Calculated properties

Ag2ZnSiTe4 in No. 121 by phonons at Γ and the response to a field (r²SCAN+rVV10) => zero-frequency dielectric constant ε(0) given to AMSET 11.9, effective energy of the polar optical phonons 21 meV
rock salt praseodymium mononitride by r²SCAN+rVV10 (remark: 4f moments left out) => magnetization M 0.0 μB per atom
Tb3Tm in No. 139 by r2SCAN (remark: 4f moments left out) => magnetization M 0.0 μB per atom
Sr3InP3 in No. 62 by r²SCAN+rVV10 => energy of the next band above the CBM at the same k-point, relative to the CBM 0.19 eV, minimum energy spacing between the highest and second-highest valence bands near the band edge 0.03 eV, smallest principal effective mass of holes 0.29 m0, largest principal effective mass of holes 1.83 m0, absolute VBM offset between spin channels 0.00 eV, splitting between the top two valence bands at the VBM 0.09 eV